First-principles data

| crystal | system | method | remark | quadrupole coupling C_Q of ¹¹⁵In [MHz] |
|---|---|---|---|---|
| amorphous InGaZnO4 (cooled at 3 K/ps) | In atom (bonded to 6 O; 3.62 Å from the defect) at interstitial H (charge -1; as H on metal; nearest metals Zn at 1.7 Å, In at 1.8 Å, In at 2.8 Å, Ga at 3.3 Å and Zn at 3.5 Å) | LAK on r²SCAN geometries | such values missed their lab check, which had only other elements; a learned potential made the glass; usually not the lowest form at this charge | -174 |